Q: What does PBE give for hexagonal Ge5 Si1 in No. 186?
A: The unit cell dimension a is 4.027 angstrom and the lattice parameter c is 19.92 angstrom.